Ge(111)–Pt2Ge interface by r²SCAN -> interface energy E_int 0.03 J/m²
ZnTe(110)–HfNi2Si2 interface by r²SCAN -> interface energy E_int 1.25 J/m²
Zr3Cu4Si2 on InAlP2(001) by r²SCAN -> interface energy E_int 0.26 J/m²
ZnSe(001)–ErSi interface by r²SCAN -> interface energy E_int -1.10 J/m²
diamond(001)–NiSi interface by r²SCAN -> interface energy E_int 3.81 J/m²
PtSi on InGaP2(110) by r²SCAN -> interface energy E_int 0.79 J/m²
CdS(0001)–NiGe interface by r²SCAN -> interface energy E_int 1.00 J/m²
AlSb(001)–Ti3SiC2 interface by r²SCAN -> interface energy E_int -0.34 J/m²
Si(110)–GdSi interface, with H segregation by r²SCAN -> interface energy E_int 0.76 J/m²
Ni3B on Si(111) by r²SCAN -> interface energy E_int -0.09 J/m²
4H-SiC(000-1)–Ga interface by r²SCAN -> interface energy E_int 1.42 J/m²
AlN(10-10)–Ti3AlC2 interface by r²SCAN -> interface energy E_int 0.77 J/m²
Ga2AsSb(001)–Au3In interface by r²SCAN -> interface energy E_int 0.28 J/m²
In2AsP(001)–W interface by r²SCAN -> interface energy E_int 1.43 J/m²
4H-SiC(000-1)–PtSn interface by r²SCAN -> interface energy E_int 1.33 J/m²
SiGe(110)–MgAg interface by r²SCAN -> interface energy E_int 0.73 J/m²
Ru2Si on GaN(0001) by r²SCAN -> interface energy E_int 1.89 J/m²
ZnO(0001)–Cr3Si interface by r²SCAN -> interface energy E_int 0.88 J/m²
Si(110)–Au interface by r²SCAN -> interface energy E_int 0.48 J/m²
AlAs(110)–Y interface by r²SCAN -> interface energy E_int -2.20 J/m²
ZnO(10-10)–TiRh3 interface by r²SCAN -> interface energy E_int -0.33 J/m²
Si(001)–Ni3Si interface, with Al segregation by r²SCAN -> interface energy E_int 0.65 J/m²
CdS(10-10)–ScCo interface by r²SCAN -> interface energy E_int -0.49 J/m²
AlAs(110)–VSn2 interface by r²SCAN -> interface energy E_int 0.98 J/m²
W5Si3 on Si(111), with segregated Ir by r²SCAN -> interface energy E_int 0.84 J/m²
ZnTe(001)–WGe2 interface by r²SCAN -> interface energy E_int 1.31 J/m²
AlN(000-1)–MoIr interface by r²SCAN -> interface energy E_int 2.70 J/m²
β-Ga2O3(-201)–VPd2 interface by r²SCAN -> interface energy E_int 1.08 J/m²
Si(001)–ScSi interface, with Sb segregation by r²SCAN -> interface energy E_int 1.09 J/m²
6H-SiC(000-1)–Mg2Y interface by r²SCAN -> interface energy E_int 0.98 J/m²
3C-SiC(110)–Ni3Ge interface by r²SCAN -> interface energy E_int 2.15 J/m²
CdS(10-10)–VPd3 interface by r²SCAN -> interface energy E_int 0.81 J/m²